DFT results

compound; symmetry; system; theory; remark; result
hafnon (HfSiO4); -; O vacancy adjacent to a substitutional P impurity at the Si site, charge 0, spin 1/2, about Cs symmetry, nucleus: O with 1 P at 1.64 Å and 2 Hf at 2.14 to 2.24 Å, 4.3 Å from the atom with the most spin, mean of 2 alike; PBEsol on HSE06 geometries; this charge is never the stable one; "isotropic ¹⁷O hyperfine constant A_iso -36.7 MHz; uniaxial hyperfine constant b of the oxygen-17 nucleus (A∥ = a + 2b) -4.19 MHz; electric quadrupole interaction constant eQV_zz/h of O-17 -4.38 MHz; spin-up minus spin-down electron count in the atom's Voronoi cell 0.030 electrons"
amorphous InGaZnO4 with 6.9 OH per nm²; -; band of the antisymmetric Sn-C stretch of CH3 bonded to Sn (2 modes per cell) at the reacting site before the step O-SnMe3* + H2O → O-SnMe2(OH)* + CH4 (earlier: SnMe4 binds at O-H and loses Me as CH4), 1.2 nm² cell; r2SCAN+rVV10; "such values missed their lab check in r2SCAN+rVV10; one small patch, and a learned potential made the glass"; "minimum harmonic wavenumber among the band's modes 525 cm^-1; highest harmonic normal-mode frequency within the band 543 cm^-1; harmonic frequency (E ⊥ surface) 531 cm^-1; harmonic wavenumber for an electric field parallel to the surface 539 cm^-1"
indium zinc oxide (amorphous, 1 In per 5 Zn); -; "In atom (bonded to 4 O and 1 H; to 5 O without the defect; 1.87 Å from the defect) at interstitial H (charge -1; as H on metal; nearest metals Zn at 1.7 Å, In at 1.9 Å, Zn at 2.7 Å, Zn at 2.8 Å and Zn at 3.0 Å)"; HSE06 on r2SCAN geometries; "such values missed their lab check, which had only other elements; a learned potential made the glass; usually not the lowest form at this charge; includes a lasting rearrangement of the glass"; indium-115 quadrupolar coupling C_Q 237 MHz
2H-AlN; -; substitutional Sb impurity at the N site, charge +3, spin 3/2, about C3v symmetry, nucleus: N with 4 Al at 1.82 to 1.91 Å, 3.42 Å from the atom with the most spin, mean of 3 alike; HSE06 hybrid DFT; the ground state is unsure; "principal component of A(¹⁴N) with the smallest absolute value 1.00 MHz; ¹⁴N principal hyperfine coupling constant (middle by magnitude) 1.02 MHz; ¹⁴N HFC tensor principal value of greatest magnitude 3.94 MHz; core spin-polarisation contribution to the ¹⁴N Fermi contact term -0.87 MHz"
(0001) face of beta-Si3N4 carrying 6.0 NH2 sites and 6.0 NH sites per nm²; -; "band of the bend of NH bonded to two Si (the higher in wavenumber of 2 such; 3 modes per cell) at the reacting site before the step N-H* + HfI4 → N-HfI3* + HI, slab model with a cell area of 1.5 nm²"; GGA-PBEsol; not checked against measurements; IIR per cell (E ⊥ surface) 32 km/mol
diamond cubic Si; Fd-3m; Pt on Si's site next to S on Si's site, charge -2, atom: Si with 1 S at 2.10 Å, 2 Si at 2.34 to 2.35 Å and 1 Pt at 2.41 Å, 2.1 Å from the defect; PBEsol ΔSCF on r2SCAN geometries; "such values missed their lab check; one k-point can split like atoms by about 0.3 eV; the frozen core may make Si's shifts 10 to 20% too large"; Si 2p BE shift vs. pristine crystal -0.37 eV
vitreous Y2Si2O7; -; reaction Si-O + NH3 → Si-NH2 + H-O of one molecule with one Si-O bond, at one 1.65 Å bond picked for a low product, with the attacked Si bonded to 4 O, and the leaving O to 1 Si and 2 Y at angles of 92° and 122° to the bond, in the product; r2SCAN+rVV10; "a learned potential made the glass; other bonds change too"; "internuclear distance r between the attacked silicon and the leaving oxygen 3.25 Å; Si(attacked)–N(molecule) distance 1.74 Å; distance between the N of the molecule and the transferred H 3.21 Å; O(leaving)–H(transferred) distance 0.97 Å"
bare (111)-oriented iridium surface; -; "surface Ir atom (bonded to 9 Ir, and to Ta of the adsorbate; 0.1 Å above the adsorbate-free surface's top heavy atom; one of 2 alike) beside the adsorbed product of the step Ta(NMe2)5 → Ta(NMe2)4* + NMe2*, surface coverage 0.98 nm⁻²"; r2SCAN+rVV10; the product may have lower forms; "shortest Ir-Ir bond distance 2.71 Å; upper end of the Ir–Ir bond-length range 2.79 Å; Ir(surface)-Ta(adsorbate) bond distance 2.70 Å"